First-principles data

At the HSE level, BeMg₁₉SSe₁₉ in No. 160 shows a calculated band gap of 0.74 eV.
According to HSE, Al₂O₃ (alumina) in No. 8 has a calculated band gap of 5.51 eV. Measurements on Al2O3 (α (sapphire), R-3c) find a band gap of 8.8 eV.
At the HSE level, CdNb₂O₈Tl₄ in No. 5 shows a calculated band gap of 3.62 eV.
According to r²SCAN+U, Mn₂O₇Y₂ in No. 227 has a calculated band gap of 1.69 eV.